DFT results

- CuSe2 (space group No. 205), r2SCAN structure: LAK + Boltzmann transport with a constant mean free path (remark: the same calculation in r2SCAN missed its lab check) low-field ordinary Hall constant at 295 K (positive if hole-like) 2.09 ×10⁻¹⁰ m³/C
- MgO, beryllium-for-magnesium substitution (BeMg), neutral, Be relaxed off the site: HSE06 (partly with r²SCAN force constants) + T-matrix and Boltzmann transport (remark: the same calculation in r2SCAN missed its lab check) defect concentration n_d that lowers κ_L by 10% at 300 K 4.3e+19 cm⁻³, defect concentration n_d that lowers κ_L by 50% at 300 K 7.8e+20 cm⁻³
- methylated amorphous SiO2 (a model of SiOCH), with 2.8 Si-CH3 and 1.4 OH per nm², reaction O-[C4H12NSi]* + Ta(NMe2)5 → O-Ta(NMe2)4* + [C4H12NSi]NMe2 (Ta(NMe2)5 = pentakis(dimethylamido)tantalum) at a full inhibitor layer of bis(dimethylamino)dimethylsilane (bound by SiMe2(NMe2)2 + H* → SiC4H12N* + C2H7N; 0.7 per nm²), 1.45 nm² cell, gas at 10 Pa: transition-state theory on HSE06-D3(BJ)//r²SCAN+rVV10 (remark: not checked against measurements; a higher saddle may lie on the way; from a constrained structure, not a true saddle; one patch of a glass that a learned potential made; the slab may have a lower form; with estimated vibrations) log10 of the net rate per site in s⁻¹ at 150 °C, ignoring competing reactions -31.3, log10 of the net rate per site in s⁻¹ at 250 °C, ignoring competing reactions -25.7, log10 of the net rate per site in s⁻¹ at 350 °C, ignoring competing reactions -21.9
- monoclinic ZrO2 (space group No. 14), lanthanum-for-zirconium substitution (LaZr): DD-RSH-CAM minimum La–O interatomic distance in charge state +1 2.24 angstrom, lanthanum displacement from the lattice site in the +1 charge state 0.22 angstrom, minimum La–O interatomic distance in charge state -1 2.25 angstrom, lanthanum displacement from the lattice site in the -1 charge state 0.12 angstrom
- a-InGaZnO4, Zn atom (bonded to 4 O and 1 H; to 3 O without the defect; 2.02 Å from the defect) at an O vacancy holding one H (charge +1; as H on metal; the missing O was bonded to 1 Ga and 2 Zn; nearest metals Zn at 1.9 Å, Zn at 2.1 Å, Ga at 2.1 Å, Zn at 2.8 Å and In at 3.3 Å): HSE06 on r²SCAN geometries (remark: such values missed their lab check; a learned potential made the glass; includes a lasting rearrangement of the glass) nuclear quadrupole coupling constant C_Q of ⁶⁷Zn 18.1 MHz
- surface reaction CH3NC(CH3)NCH2* + O* ⟶ CH3NC(CH3)NCH* + OH* on the Ir(111) slab: optB88-vdW//rev-vdW-DF2 (remark: not checked against measurements) ΔE of reaction with adsorbates at infinite separation 0.44 eV
- the gas-phase reaction SiH3Ph → SiH2 + C6H6: ωB97M-V//PBE0-D3(BJ) (remark: not checked against measurements) one-step activation enthalpy at 298 K 279.3 kJ mol⁻¹, Gibbs activation energy of the one-step reaction at 298 K and 1 bar 278 kJ mol⁻¹, Gibbs activation energy of the one-step reaction at 500 K and 1 bar 276 kJ mol⁻¹, Gibbs activation energy of the one-step reaction at 700 K and 1 bar 273 kJ mol⁻¹
- IrH(CO)3* + H* → Ir(CO)3* + H2* on IrAl(110) (Al/Ir termination): harmonic transition-state theory on RPBE//rev-vdW-DF2 (remark: only an estimate, as no saddle converged) log10 of the forward rate constant in s⁻¹ at 200 °C, per site at unit coverages -0.3, log10 of the forward rate constant in s⁻¹ at 300 °C, per site at unit coverages 2.0, log10 of the forward rate constant in s⁻¹ at 400 °C, per site at unit coverages 3.5, log10 of the reverse rate constant in s⁻¹ at 300 °C, per site at unit coverages 4.3
- rutile TiO2 with 2 Nd for Ti and 1 O vacancy in 8 formula units, lowest arrangement found, stress-free, space group P1, the ideal rutile cell's axes a ≤ b: DFT (LDA) (remark: not checked against measurements; the rutile cell is partly reconstructed; undoped rutile TiO2 comes out much too soft; includes local shifts around the defects) average polar displacement of Ti along a 0.044 angstrom, average Ti polar off-centering along b 0.030 angstrom, mean Ti polar displacement ⟨u_c⟩ 0.019 angstrom, ionic polarisation using formal charges 5.9 μC cm⁻²
- CH2CHCHCH2-covered Mo(110), 1.12 nm² cell: rev-vdW-DF2 (remark: a forced packing, past saturation) average binding energy per adsorbate at 4.5 per nm², with negative meaning bound -1.67 eV
- free-standing HfO2 slab (parent phase: polar orthorhombic Pca21, orientation: (001), cation layers: 12), polar axis c, with 2 H2O taken up on each face and 1 × (H⁺ taken off on the positive face and H⁺ added on the negative face) per 26 Å² cell: r²SCAN+rVV10 (remark: not checked against measurements) tensile (+) or compressive (−) surface stress along the cell's 5.01 Å axis 0.33 N/m, surface stress component perpendicular to the 5.01 Å axis (positive in tension) -1.09 N/m, absolute shear surface stress along the 5.01 Å lattice vector 0.41 N/m
- gas-phase reaction Se(OMe)2 → Se(OMe) + OMe: a collision-limit estimate on r²SCAN-D4//PBE0-D3(BJ) (remark: not checked against measurements) common logarithm of an upper bound on the high-pressure-limit rate constant in s⁻¹ at 200 °C -5.5, common logarithm of an upper bound on the high-pressure-limit rate constant in s⁻¹ at 300 °C -1.3, common logarithm of an upper bound on the high-pressure-limit rate constant in s⁻¹ at 400 °C 1.7